Computed values

Q: What does DFT-PBEsol give for monoclinic Pb$_{6}$S$_{5}$(110) (space group C2/m, No. 12) (t$_{film}$ = 5.9 Å) (remark: doubtful: the average over energy may be far from the value at the Fermi level itself, and can even change the other way)?
A: The density of states within about 0.2 eV of the Fermi level is 0.346 states/eV per atom.

Q: What does DFT-PBEsol give for tetragonal Cu$_{2}$Pd$_{5}$Ti(100) (space group I4/mmm, No. 139) (t$_{film}$ = 5.9 Å)?
A: The density of states within about 0.2 eV of the Fermi level is 0.568 states/eV per atom.

Task: estimate the optB88-vdW result for a (001) film of MgTaGe (about 14 Å thick (on the ordered crystal's own axes), with Cd for the outermost Mg).
Answer: density of states within about 0.2 eV of the Fermi level 0.616 states/eV per atom

Task: estimate the DFT-HSE06 result for the (10-10) surface of MoPt5 (space group P-62m) (16.6 Å film).
Answer: density of states within about 0.2 eV of the Fermi level 0.835 states/eV per atom